DFT results

crystal & space group & system & functional & remark & result \\
\hline
Pt5Ga3 & Cmmm & r2SCAN structure, axes c < a < b & r2SCAN + Boltzmann transport with a constant relaxation time & this method missed its lab check on Hall coefficients for a constant mean free path; the lattice has imaginary phonons at 295 K in one or more functionals; so anisotropic that a polycrystal's value can lie far from the mean & ordinary R$_H$ (B ∥ a, B → 0, 295 K) -1.05 ×10⁻¹⁰ m³/C; 295 K ordinary Hall coeff. (low field, B along b, − for electrons, + for holes) -1.91 ×10⁻¹⁰ m³/C; 295 K low-field ordinary Hall coefficient (B along c, electrons negative, holes positive) -0.329 ×10⁻¹⁰ m³/C; direction-averaged initial slope dρ_H/dB of the ordinary Hall resistivity at 295 K (negative if electron-like) -1.10 ×10⁻¹⁰ m³/C \\
clean Mo(110) surface & - & reaction HfCp2Cl2 → C10H9Cl2Hf* + H* (by C-H scission; HfCp2Cl2 = dichlorobis(cyclopentadienyl)hafnium), 10 Pa gas pressure, 1.12 nm² cell & transition-state theory on rev-vdW-DF2//r2SCAN+rVV10 & this method missed its lab check on sticking probabilities; from a constrained structure, not a true saddle; with estimated vibrations & log10 of the net turnover frequency in s⁻¹ at 150 °C, neglecting competing reactions 4.1; log10 of the net turnover frequency in s⁻¹ at 250 °C, neglecting competing reactions 4.1; log10 of the net turnover frequency in s⁻¹ at 350 °C, neglecting competing reactions 4.0; log10 of the net turnover frequency in s⁻¹ at 450 °C, neglecting competing reactions 4.0 \\
amorphous SiO2 with 4.1 OH per nm² & - & tris(dimethylamino)silane adsorbed on a full inhibitor layer of (dimethylamino)trimethylsilane (bound by SiMe3(NMe2) + H* → SiC3H9* + C2H7N; 2.8 per nm²), 1.45 nm² cell & transition-state theory on optB88-vdW//r2SCAN+rVV10 & not checked against measurements; one patch of a glass that a learned potential made; the slab has a lower form; with estimated vibrations & 150 °C rate constant for desorption as the intact molecule, as log10(k/s⁻¹) 9.5; 250 °C rate constant for desorption as the intact molecule, as log10(k/s⁻¹) 11.2; 350 °C rate constant for desorption as the intact molecule, as log10(k/s⁻¹) 12.3 \\
C–H bond in gas-phase CH & - & - & CCSD(T)//ωB97X-D3(BJ) & not checked against measurements & bond dissociation energy (BDE) at 0 K 3.42 eV \\
gaseous TiF3(NH3) & - & name: amminetrifluorotitanium & CCSD(T)//ωB97X-D3(BJ) & not checked against measurements; a ground state's spin is unsure & adiabatic EA (anion relaxes to weakly associated fragments) 0.14 eV; vertical detachment energy (VDE) of the anion as a loosely bound fragment complex 1.45 eV \\
amorphous phase of In-Ga-Zn-O with 2:1:1 cation stoichiometry & - & O atom (of a hydroxyl; neighbours Zn at 1.92 Å (which has 4 O), In at 2.28 Å (6 O), In at 2.33 Å (5 O); H at 0.991 Å; 0.99 Å from the defect) at interstitial H (charge -1; as a hydroxyl; nearest metals Zn at 2.4 Å, Zn at 2.5 Å, In at 2.6 Å, In at 2.8 Å and In at 3.0 Å) & r2SCAN meta-GGA & such values missed their lab check; a learned potential made the glass; metals trap two of the electrons, and in HSE06 such forms are almost never as stable as charge +1 & oxygen-17 quadrupolar coupling C_Q -4.15 MHz; EFG asymmetry parameter η 0.78 \\
water attack facilitated by H$_3$PO$_4$(aq) on the SiN_x model cluster Si(NH$_2$)$_3$-NHSiH$_3$ with rupture of the Si–N bond & - & 1 M etchant plus 3 more explicit water molecules, associative channel, second alternative to the lowest channel identified & r2SCAN-D4/SMD//B3LYP-D4 & this method missed its lab check; ωB97M-V's Si-N barriers are far below those from measured etch rates & Gibbs energy of activation at 25 °C taken as the largest increase from the reactants or any preceding minimum 71.6 kJ mol⁻¹ \\
t-phase ZrO$_2$ (P42/nmc) with 3.12% Zn (cation-site basis) and 1.56% compensating O vacancies (O-site basis) & - & no applied stress, one SQS realization with cell contents Zr$_{31}$ZnO$_{63}$ & HSE06 on r2SCAN+rVV10 geometries & the same calculation in r2SCAN+rVV10 missed its lab check & energy relative to the polar orthorhombic Pca2_1 phase 17.8 meV per formula unit \\
substrate-free Hf$_{0.5}$Zr$_{0.5}$O$_2$ film 2 cation layers thick, cut parallel to the (101) plane of the tetragonal P42/nmc crystal & - & 3.6 x 3.6 x 5.2 Å reference cell for hkl, interleaved Hf and Zr planes, uncovered surfaces & HSE06 on r2SCAN+rVV10 geometries & not checked against measurements; the k-mesh can miss a band edge & electron affinity χ referenced to the bulk CBM on the side with the higher vacuum level 2.43 eV; electron affinity χ of the lower-E$_{vac}$ face, referenced to the bulk conduction band minimum 2.40 eV \\
Si(100)-(2×1):Cl with one Cl per dimer atom & - & etch step (*Si)2(*SiCl)SiCl + Br2(g) → (*Si)2SiBrCl + *SiBrCl (Br2 breaking the Si-Si dimer bond), simulation cell of 1.18 nm² & r2SCAN+rVV10 & not checked against measurements; a ligand bridges two atoms, which the equation doesn't show & E(product) − E(separated reactants) -0.62 eV \\
YPdIn & P$\bar{6}$2m & structure optimized with r2SCAN & r2SCAN meta-GGA & - & ρ₀λ product along a (constant mean free path approximation) 23.0 ×10⁻¹⁶ Ω m²; product of bulk resistivity and electron mean free path for current along c, with constant mean free path 9.74 ×10⁻¹⁶ Ω m²; ρ·λ (constant-MFP model, with ρ taken as 3/Tr σ) 15.8 ×10⁻¹⁶ Ω m² \\
monoclinic Ga$_2$O$_3$ & - & Na$_\text{Ga}$, octahedrally coordinated Ga site, q = -2 & r2SCAN meta-GGA & - & nearest-neighbor Na–O distance 2.12 Å; spring constant for stretching between sodium and the closest oxygen atom 4.6 eV/Å²; interatomic distance r(Na–O) to the 2nd through 3rd closest O atoms 2.20 Å; bond-stretching force constant between sodium and each of its 2nd to 3rd closest oxygen atoms 3.1 eV/Å²; Na–O distance (4th nearest O atom) 2.22 Å; Na–O stretching force constant for the 4th nearest O atom 2.8 eV/Å² \\
Ti(CH$_3$CH(CH$_3$)O)(NH)* → Ti(NH)* + CH$_3$CH(CH$_3$)O* on the N/Ti-terminated TiN(100) surface & - & - & r2SCAN+rVV10//rev-vdW-DF2 & the same calculation in rev-vdW-DF2 missed its lab check & reaction barrier measured from the adsorbed reactant 2.28 eV \\
MoSi$_2$ & I4/mmm & randomly distributed N interstitials, 12.2 defects per 100 lattice sites & r2SCAN on PBEsol geometries & not fully relaxed & N(E$_F$) 0.17 states/(eV atom) \\
fluorinated m-HfO$_2$(001) with 7.6 bridging F/nm² & - & surface Hf atom (bonded to 4 O and 2 F, and to O of the adsorbate; 1.0 Å below the adsorbate-free surface's top heavy atom) beside intact adsorbed MeOH, θ = 0.95 nm⁻² & r2SCAN ΔSCF on r2SCAN+rVV10 geometries & its lab check passed, but had no case like this; one of several forms of this termination; the surface is metastable, as it has a lower form; its calibration, in a metal, may not carry over; less sure for a transition metal in a compound & Hf 4f7/2 binding energy (referenced to the vacuum level of the adsorbate-free surface, calibrated to one measured line) 22.71 eV \\
CH$_3$CH$_2$CH* dissociation to CH$_3$CH$_2$C* and H* on the Mo/N termination of β-Mo$_2$N(001) & - & - & r2SCAN+rVV10//rev-vdW-DF2 & the same calculation in rev-vdW-DF2 missed its lab check & reaction barrier measured from the adsorbed reactant 0.02 eV \\
wurtzite AlN & P63mc & C on N's site, charge +2, spin 1/2, about Cs symmetry, nucleus: Al with 4 N at 1.86 to 2.01 Å, 3.02 Å from the atom with the most spin, mean of 2 alike & PBEsol on HSE06 geometries & this charge is never the stable one; the ground state is unsure; the isotropic part lacks core polarization & ²⁷Al Fermi contact coupling A$_{iso}$ 24.4 MHz; ²⁷Al anisotropic hyperfine constant b (A∥ = a + 2b) 3.47 MHz \\
a-Al$_2$SiO$_5$ & - & reaction Si-O + H2O → Si-OH + H-O of one molecule with one Si-O bond, for cleavage of an individual 1.61 Å Si–O bond chosen for a low-lying transition state, target Si bearing 4 O, departing O shared by 1 Si and 1 Al, bridging angle 122° & PBE0-D3(BJ) on r2SCAN+rVV10 geometries & not checked against measurements; a learned potential made the glass; other bonds change too; the search is unsure in glasses with a metal & pre-reactive complex energy relative to the separated reactants (free molecule and empty glass) -0.68 eV \\
zeta-Nb$_2$O$_5$ & - & Cu$_\text{i}$ & r2SCAN with HSE06 band edges & a lower state may be missing; the carriers may be the host's own; a charge may not be stable & highest stable charge state 5 e \\
layered hexagonal (held flat) AlN with Mg on 12.5% of the cation sites and Si on 12.5% of the cation sites & - & stress-free, one quasi-random Al36Mg6Si6N48 cell & r2SCAN+rVV10 & - & effective coordination number around N 4.5; average first-shell bond length of N 1.934 Å \\
β-Si$_3$N$_4$(0001) bearing 6.0 NH$_2$ groups and 6.0 NH groups per nm² & - & reaction N-Hf(NH2)(NEtMe)2* + NH3 → N-Hf(NH2)2(NEtMe)* + HNEtMe (co-reactant's ligand exchange; following N-H* + Hf(NEtMe)4 → N-Hf(NEtMe)3* + HNEtMe and then N-Hf(NEtMe)3* + NH3 → N-Hf(NH2)(NEtMe)2* + HNEtMe; the grafted Hf is bonded to one NH and one NH2 of the surface), A = 1.50 nm² per surface cell & transition-state theory on RPBE//r2SCAN+rVV10 & r2SCAN+rVV10 missed its lab check on barriers; the products lie above the transition state & log10 r (r in s⁻¹ per free site), from the gas phase at 1 Torr and 100 °C -3.1; log10 r (r in s⁻¹ per free site), from the gas phase at 1 Torr and 200 °C -2.0; log10 r (r in s⁻¹ per free site), from the gas phase at 1 Torr and 300 °C -1.3; log10 r (r in s⁻¹ per free site), from the gas phase at 1 Torr and 400 °C -0.7 \\
polar o-phase (Pca21) ZrO$_2$ (001) film with 6 layers of metal ions and vacuum on both sides & - & polar axis: c, cell: 1×2 (53 Å²), adsorbates per cell: 2 OH⁻ on the positive face and 2 H⁺ on the negative, doping per cell: 1 Si_Zr, dopant position: outermost cation layer of the negative face & r2SCAN+rVV10 & this method missed its lab check & seg. energy vs. mid-slab position (negative = favourable) -1.879 eV per Si \\
dissociation of gaseous LaO(OH)⁺ into La(OH) and O⁺ & - & - & ωB97M-V//ωB97X-D3(BJ) & not checked against measurements & ΔE$_{diss}$(0 K) 12.87 eV \\
cleavage of the Si-N bond in SiH(NH$_2$)$_2$-NHSiH$_3$ (a model cluster for hydrogen-rich silicon nitride or polysilazane) by aqueous H$_3$PO$_4$ & - & 3 additional explicit water molecules, 1 M etchant, associative mechanism & LC-ωPBE-D3(BJ)/SMD//B3LYP-D4 & this method missed its lab check; probably overstates the barrier, as another protonated group would leave first; ωB97M-V's Si-N barriers are far below those from measured etch rates & Gibbs energy of activation at 25 °C taken as the largest increase from the reactants or any preceding minimum 23.7 kJ mol⁻¹; log₁₀(k$_{TST}$/s⁻¹) per bond (25 °C, [etchant] = 1 M) 8.6 \\
gas-phase dissociation AlMe2F → AlMeF + CH3 & - & - & ωB97M-V//ωB97X-D3(BJ) & not checked against measurements & bond dissociation energy (BDE) at 0 K 3.65 eV \\
0.781 at.% In-substituted Ge (Fd-3m, impurity density 3.4×10²⁰ cm⁻³) & - & periodic neutral impurities, r2SCAN lattice of the undoped host, spin-orbit coupling neglected, conduction band minimum taken at the L point & LAK on r2SCAN geometries & the same calculation in HSE06 missed its lab check & calculated doped-minus-undoped band gap difference using the host-like band edges -0.062 eV \\
amorphous In2O3 & - & O atom (bonded to 3 In at 2.05 to 2.11 Å), defect-free, quenched sample 2 & r2SCAN meta-GGA & such values missed their lab check; a learned potential made the glass & oxygen-17 quadrupolar coupling C_Q 4.96 MHz; EFG asymmetry parameter η 0.59 \\
gas-phase oxidative addition Rh(C2H4)Cp + SiH2Cl2 → RhH(SiHCl2)(C2H4)Cp & - & - & ωB97M-V//ωB97X-D3(BJ) & this method missed its lab check on transition metals' reaction enthalpies & heat of reaction ΔH at 298 K -199.1 kJ mol⁻¹; free enthalpy of reaction Δ$_r$G at 100 °C and 1 bar -132.0 kJ mol⁻¹; free enthalpy of reaction Δ$_r$G at 200 °C and 1 bar -113.4 kJ mol⁻¹; free enthalpy of reaction Δ$_r$G at 300 °C and 1 bar -94.8 kJ mol⁻¹; free enthalpy of reaction Δ$_r$G at 400 °C and 1 bar -76.3 kJ mol⁻¹ \\
reaction Al(N(CH3)2)(CH3)* → Al(N(CH3)2)* + CH3* on Al/Sc-terminated Al3Sc(111) & - & - & harmonic transition-state theory on r2SCAN+rVV10//rev-vdW-DF2 & the same calculation in rev-vdW-DF2 missed its lab check on barriers & log10 k$_{fwd}$ (s⁻¹) at 200 °C -0.8; log10 k$_{fwd}$ (s⁻¹) at 300 °C 1.6; log10 k$_{fwd}$ (s⁻¹) at 400 °C 3.3; log10(k$_{rev}$/s⁻¹) at 300 °C, per site at unit coverages 5.7 \\
wurtzite AlN containing 33.3 at.% lutetium relative to total cations & - & (0001) film, ε$_{xx}$ = ε$_{yy}$ = +3%, single SQS cell (Al$_{32}$Lu$_{16}$N$_{48}$) & r2SCAN meta-GGA & the same calculation in r2SCAN+rVV10 missed its lab check & kt² 25.9 % \\
amorphous phase of In-Ga-Zn-O with 5:1:3 cation stoichiometry & - & Zn atom (bonded to 4 O at 1.94 to 2.07 Å), defect-free, melt-quenched sample 4 & LAK on r2SCAN geometries & such values missed their lab check; a learned potential made the glass & ⁶⁷Zn quadrupole coupling constant (C_Q) 19.5 MHz \\
YF$_3$(010) & - & reaction Y(CH3)* + 2 F* → Y vacancy + YF2(CH3)(g) at a top Y atom (originally bonded to 8 F), surface area of 1.66 nm² per cell & ωB97M-V//r2SCAN+rVV10 & not checked against measurements & energy to desorb the etch product 6.44 eV \\